{"formula": "rhodium zinc tin germanide (Rh₄Zn₂SnGe)", "sg": "P4/mmm", "case": "(112) face", "xc": "r2SCAN", "adsorption energy of whole H2 in r2SCAN [eV]": -0.48}
{"formula": "corundum-type V2O3", "sg": "R-3c", "case": "(01-12) surface", "xc": "r2SCAN", "adsorption energy of whole H2 in r2SCAN [eV]": -0.26}
{"formula": "Th2(CN2)N2", "sg": "P-3m1", "case": "(10-11) surface", "xc": "r2SCAN", "adsorption energy of whole H2 in r2SCAN [eV]": -0.10}
{"formula": "La1 N1 O3 Si1 Sr1", "sg": "Pnma", "case": "(001) face", "xc": "r2SCAN", "adsorption energy of whole H2 in r2SCAN [eV]": -0.08}
{"formula": "Sc3TiAs4", "sg": "Cmmm", "case": "(100) surface", "xc": "r2SCAN", "adsorption energy of whole H2 in r2SCAN [eV]": -0.18}
{"formula": "Ag2HgSiSeS3", "sg": "Cm", "case": "(010) surface", "xc": "r2SCAN", "adsorption energy of whole H2 in r2SCAN [eV]": -0.06}
{"formula": "Y7ScO12", "sg": "R-3", "case": "(21-31) surface", "xc": "r2SCAN", "adsorption energy of whole H2 in r2SCAN [eV]": -0.20}
{"formula": "Sr5CaSi2O10", "sg": "P4cc", "case": "(101) surface", "xc": "r2SCAN", "adsorption energy of whole H2 in r2SCAN [eV]": -0.15}